Computed values

crystal; space group; functional; remark; E_form [eV atom⁻¹]
tetragonal Zn6CuFe; P4/mmm, tetragonal; SevenNet-0 (machine-learned potential); not the ground state; -0.02
triclinic Cr2MnTe4; P-1, triclinic; HSE; -; -0.56